Calculated properties

r²SCAN predicts that a Ga atom (bonded to 4 O at 1.84 to 1.86 Å) in a-GaZnO (Ga:Zn = 1:2) (defect-free quenched configuration #4) (remark: such values missed their lab check; a learned potential made the glass) has a ⁷¹Ga quadrupole coupling C_Q (eQV_zz/h) of 10.1 MHz and an electric-field-gradient (EFG) asymmetry η of 0.59. optB88-vdW//rev-vdW-DF2 gives adsorbed CH₃CHOH on the rhodium (111) surface already bearing 1.9 methylcyclopentadienyl groups per square nanometer (surface cell area 1.57 nm²) (remark: the same calculation in rev-vdW-DF2 missed its lab check on clean surfaces) a formation energy w.r.t. CH₄(g) + H₂O(g) + H₂(g) of 1.34 eV. r²SCAN predicts that a Ga atom (bonded to 4 O at 1.81 to 1.92 Å) in amorphous Ga-Zn oxide (Ga:Zn = 5:1) (defect-free, quenched sample 5) (remark: such values missed their lab check; a learned potential made the glass) has a ⁷¹Ga quadrupole coupling C_Q (eQV_zz/h) of 17.5 MHz and an electric-field-gradient (EFG) asymmetry η of 0.38. r2SCAN+rVV10 on rescaled rev-vdW-DF2 geometries predicts that P at a subsurface interstitial site of FM Ni(100) (P coverage of 1.8 atoms/nm², most favorable site 2.15 to 4.3 Å beneath the surface) (remark: the same calculation in rev-vdW-DF2 missed its lab check on pure metals) has a ΔE_abs for PH₃(g) → P(abs) + 3/2 H₂(g) (negative if exothermic) of 1.49 eV and an energy relative to the adsorbed state P* of 3.97 eV. RPBE on rescaled r2SCAN geometries predicts that the Ru_Mo-N_i pair in molybdenum (Mo) [Im3̄m] (108-site supercell, pair separation 2.17 Å, 4 common host neighbors, N coordinated by 5 Mo) (remark: not checked against measurements; the interaction reaches far, so further shells and periodic images may matter) has a pair binding energy (positive when binding is favorable) of -0.104 eV. r2SCAN+rVV10 on rev-vdW-DF2 geometries predicts that an ordered monolayer of the sulfonic acid C4H10O3S (R-SO3H → RSO3* + ½ H2, R = butyl) on bare (100) surface of TiN (molecules packed at 3.2 per nm², 2 to a cell) (remark: not checked against measurements) has a SAM formation energy per molecule vs the unfunctionalized surface and gas-phase precursor (negative if exothermic) of -3.28 eV and a WF of the uncoated surface of 2.79 eV. DD-RSH-CAM gives a substitutional Ga impurity at the Cd site (Ga_{Cd}) in cadmium telluride (CdTe) a dNN(Ga–Te) at q = +1 of 2.65 Å, a gallium displacement from the lattice site in the +1 charge state of 0.01 Å, a dNN(Ga–Te) at q = -1 of 2.90 Å and a gallium displacement from the lattice site in the -1 charge state of 2.05 Å. LAK on r2SCAN geometries gives an In atom (neighbours O at 2.14, 2.15, 2.16 and 2.26 Å; H at 1.79 Å; nearest metal Zn at 3.04 Å; 1.79 Å from the defect) at an O vacancy holding one H (charge +1; as H on metal; the missing O was bonded to 4 In; nearest metals In at 2.0 Å, In at 2.4 Å, In at 2.4 Å, In at 2.9 Å and In at 3.4 Å) in a-InZnO (In:Zn = 5:1) (remark: such values missed their lab check, which had only other elements; a learned potential made the glass) a ¹¹⁵In NQCC (C_Q) of -317 MHz and an electric-field-gradient (EFG) asymmetry η of 0.66. HSE predicts that a pair made of a substitutional C impurity at the Al site and a substitutional Y impurity at the Al site (C_{Al}–Y_{Al}) in alpha-aluminum oxide [R3̄c] (charge 0, spin 1/2, about C1 symmetry, nucleus: Al with 6 O at 1.78 to 2.18 Å, 3.16 Å from the atom with the most spin, mean of 2 alike) (remark: the isotropic part lacks core polarization) has a ²⁷Al isotropic hyperfine coupling constant of 14.7 MHz and a ²⁷Al dipolar hyperfine coupling b (A∥ = a_iso + 2b) of 1.38 MHz. HISS gives a Si vacancy near the interface of Si2N2O on Si(001) (3.5 Å into the Si from interface 1) (remark: one site in one model; shallow levels aren't counted; a nearby site is lower; a lower state of another sort isn't counted; a broken-symmetry spin state) a preferred charge state for a Fermi level at the Si valence-band edge of 1 e and a stable charge state at the Si CBM of -1 e. RPBE//rev-vdW-DF2 gives Ir(MeCp)(cod) adsorbed on Ir(111) precovered with 3.7 N per nm² (1.61 nm² cell, cod: 1,5-cyclooctadiene) (remark: the same calculation in rev-vdW-DF2 missed its lab check on clean surfaces) a binding energy to the surface (negative if bound) of 0.11 eV and a ΔE_ads relative to the clean surface (positive = weaker adsorption) of -0.33 eV. r2SCAN ΔSCF on HSE06 geometries gives an O atom (bonded to 1 H at 1.01 Å, 2 In at 2.12 to 2.19 Å and 1 W at 2.37 Å; bonded to the added H and W; 6.0 Å into the amorphous InGaZnO4 from the other interface) at W on Ga's site with added H (charge +3; spin moment 1 μB; 6.8 Å into the amorphous InGaZnO4 from the interface) in a stack of amorphous SiO2 on amorphous InGaZnO4 (remark: atoms' shifts narrowly missed their lab check; one small model of the interface; the mean of any spin-split line; includes a wider rearrangement of the stack; an unsure alignment) a change in the same atom's O 1s binding energy on introducing the defect of 2.34 eV. harmonic transition-state theory on r2SCAN+rVV10//rev-vdW-DF2 predicts that the reaction Si3H8* → SiH3SiH2* + SiH3* on Si-terminated NbSi2(10-12) precovered with 7.8 CH3 per nm² (1.53 nm² cell) (remark: the same calculation in rev-vdW-DF2 missed its lab check on clean surfaces' barriers; the surface itself rearranges; the layer rearranges into a higher form than its reference, and a lower one may exist; the saddle has no imaginary mode on a rigid slab; may include a further rebuilding of the surface; further bonds break past the saddle) has a log10 kb (s⁻¹ per site, unit coverages) at 300 °C of -1.5. a mean-field microkinetic model on optB88-vdW//rev-vdW-DF2 (worse than guessing on published processes) predicts that thermal ALD of CoAl on Al/Co-terminated CoAl(110) from Co(Me-amd)2, then Al(CH3)3, then H2 (doses: 10 Pa for 2 s then 100 Pa for 10 s then 100 Pa for 10 s, with 5 s purges, Me-amd: N,N'-dimethylacetamidinate) (remark: this model missed its lab check; the model has no sink for the precursor's carbon, so any that stays limits growth; self-limited growth, with solid AlN favoured) has a net Al deposition per ALD cycle at 300 °C of 4.8 atoms/nm². r²SCAN predicts that a Zn atom (bonded to 4 O; to 5 O without the defect; 2.38 Å from the defect) at an O vacancy holding one H (charge +1; as H on metal; the missing O was bonded to 1 In and 3 Zn; nearest metals Zn at 2.1 Å, Zn at 2.2 Å, Zn at 2.4 Å, In at 2.4 Å and Zn at 3.1 Å) in a-InZnO (In:Zn = 1:5) (remark: not checked against measurements; a learned potential made the glass; without the cell's charged background, about 0.2 eV higher per unit of positive charge; with the core hole its sign may differ) has an initial-state ΔBE(Zn 1s) vs. the Zn mean in the defect-free film of 0.73 eV and an initial-state Zn 1s core-level shift (CLS) from the same atom's binding energy in the pristine structure of 0.41 eV. ωB97M-V/SMD//B3LYP-D4 with no outer waters predicts that aqueous [RuO2(C3H3O4)(OH)(H2O)] (trigonal bipyramidal, triplet, ligand bound by 1 carboxyl O, protonated at carboxyl O; ligand, in any protonation state: malonate) has a Ru partial atomic charge (IAO) of 1.77 e, an IAO charge on the malonate ligand of -0.61 e, a net charge of the coordinated OH group in the intrinsic atomic orbital basis of -0.37 e, a ⟨q_IAO(O_oxo)⟩ of -0.50 e, a q_IAO(H2O ligand) of 0.22 e and a partial charge on the most positive H atom from intrinsic atomic orbital analysis of 0.455 e. rev-vdW-DF2//r2SCAN+rVV10 predicts that the reaction Al(CH3)3(g) → Al(CH3)2* + CH3* (dissociative adsorption; Al(CH3)2 goes to the C atom and CH3 to the Si atom) at an atom of a step's edge and a top atom bonded to it (bare C and bare Si) on H-covered 4H-SiC(0001) with bilayer steps, apart from the reacting sites (2.62 nm² surface cell) (remark: not checked against measurements) has an adsorption energy prior to reaction, negative for binding of -0.45 eV. r2SCAN on HSE06 geometries predicts that an oxygen divacancy (V_{O}–V_{O}) in argutite (germania) (charge +1, spin 1/2, about C2h symmetry, nucleus: O with 3 Ge at 1.85 to 1.95 Å, 3.42 Å from the atom with the most spin, mean of 4 alike) has a ¹⁷O quadrupole coupling constant of 7.26 MHz and an atomic spin population (Voronoi partitioning) of 0.003 electrons. rev-vdW-DF2 gives MoCl₄_ad on the Si termination of tetragonal MoSi₂(112) already bearing Cl adatoms at an areal density of 8.1 nm⁻² (surface cell area 1.24 nm²) (remark: this method missed its lab check on clean surfaces; the surface itself rearranges; the layer has a lower arrangement that the search missed; may include a further rebuilding of the surface) a binding energy to the surface (negative if bound) of -0.40 eV. r²SCAN predicts that an unsupported (010) film with a thickness of 0.52 nm, made of palladium monosilicide (PdSi) [Pnma] (3-layer slab at 300 K, current in the [001] direction) (remark: not checked against measurements) has a ballistic conductance per unit width at E − EF = -0.2 eV of 2.66 G₀/nm, a ballistic conductance per unit width at E − EF = -0.1 eV of 3.05 G₀/nm, a ballistic conductance per unit width at E − EF = +0.1 eV of 3.92 G₀/nm and a ballistic conductance per unit width at E − EF = +0.2 eV of 3.82 G₀/nm. r2SCAN ΔSCF gives an O atom (neighbours Ga at 1.82 Å (which has 4 O), Ga at 1.91 Å (4 O), Zn at 1.99 Å (4 O); 3.55 Å from the defect) at interstitial H (charge -1; as H on metal; nearest metals Ga at 1.7 Å, In at 1.9 Å, Zn at 2.8 Å, Zn at 2.9 Å and Zn at 3.2 Å) in In-Ga-Zn oxide (amorphous, 1:1:2 metal atomic ratio) (remark: not checked against measurements; a learned potential made the glass; usually not the lowest form at this charge; without the cell's charged background, about 0.2 eV higher per unit of positive charge) a XPS chemical shift ΔEb of the O 1s level relative to its mean in the defect-free film of 0.27 eV. ωB97M-V//ωB97X-D3(BJ) predicts that the prereaction complex for gas-phase formation of Sn(CH₃S)Cl and HCl from SnCl₂ and CH₃SH by protonolysis (singlet state) (remark: not checked against measurements) has a relative enthalpy at 298 K (vs. separated reactants) of -63.6 kJ mol⁻¹. r2SCAN molecular dynamics gives the recoil ejection of Pt from the surface of bare Pt(111) (kick along the outward normal to the Pt atom, which has 9 Pt-Pt bonds to the surface and is outermost, 0.80 nm² cell at 0 K, one trajectory after a recoil of 7.781 eV) a restoring force on Pt at 204.23 fs of 0.79 eV/Å and a restoring force on Pt at 270.23 fs of 0.35 eV/Å. transition-state theory with Eckart tunneling on r2SCAN-D4//ωB97X-D3(BJ) gives the gas-phase ligand exchange Mo(CH2CHCH2)Cp(CO)2 + Al(C2H5)3 → Mo(C2H5)Cp(CO)2 + Al(CH2CHCH2)(C2H5)2 (remark: not checked against measurements) a log10 of the high-pressure-limit rate constant (cm³ molecule⁻¹ s⁻¹) at 100 °C of -30.3, a log10 of the high-pressure-limit rate constant (cm³ molecule⁻¹ s⁻¹) at 200 °C of -27.3, a log10 of the high-pressure-limit rate constant (cm³ molecule⁻¹ s⁻¹) at 300 °C of -25.3 and a log10 of the high-pressure-limit rate constant (cm³ molecule⁻¹ s⁻¹) at 400 °C of -23.8.